Calculated properties

GFN1-xTB (tight binding) predicts that Ti2CN (space group Pmm2) (+2.4% biaxial strain in the (100) plane) has an elastic strain energy of 16.51 meV/atom and a ⟨σ_∥⟩ (tension positive) of 10.20 GPa. DFT (PBE) gives a sheet of ZnCdCl4 (both in-plane lattice constants changed by +2.4%) (remark: doubtful) a hole conductivity effective mass (directional harmonic mean) of 1.671 mₑ.